Computed values

ScTaC2 (R-3m)
functional: r²SCAN+rVV10
remark: metallic, and in good metals electrons carry most of the heat
charge-carrier thermal conductivity LσT at 300 K calculated with r²SCAN: 40.00 W m⁻¹ K⁻¹
average sound velocity v_m: 5.10 km/s
fastest elastic wave speed in any crystal direction: 7.71 km/s
lowest elastic wave velocity along any direction: 4.46 km/s
characteristic acoustic impedance of the polycrystalline material: 67.0 MRayl
amorphous limit of the lattice thermal conductivity at 300 K from the Cahill model: 1.40 W m⁻¹ K⁻¹

A15 Nb3Sb
functional: DFT-r2SCAN
remark: metallic, and in good metals electrons carry most of the heat
Wiedemann–Franz estimate of κ_e at T = 300 K: 11.00 W m⁻¹ K⁻¹
average sound velocity v_m: 3.45 km/s
fastest elastic wave speed in any crystal direction: 6.05 km/s
lowest elastic wave velocity along any direction: 2.84 km/s
characteristic acoustic impedance of the polycrystalline material: 51.7 MRayl
amorphous limit of the lattice thermal conductivity at 300 K from the Cahill model: 0.85 W m⁻¹ K⁻¹